crystal; system; functional; remark; shortest Si-N bond length between adsorbate and surface [Å]
adsorbed SiCl₄ on the clean (001) face of tetragonal W₂N (isostructural with β-Mo₂N); molecular adsorption, coverage 0.68 nm⁻²; vdW-DF2; "the surface is metastable, as it has a lower form; at best metastable, as a reacted form is lower in r2SCAN+rVV10; a bond of the surface opens"; 1.73
SiH2(NEt2)2 adsorbed on bare cubic TaN(100), distorted; molecular adsorption, coverage 0.65 nm⁻²; rev-vdW-DF2; "the thin slab distorts; the surface is metastable, as it has a lower form"; 1.76
SiH3 adsorbed on TiN(111), with a full layer of NH in the places of the next N; coverage 1.08 per nm², intact; vdW-DF2; an idealized termination; 1.76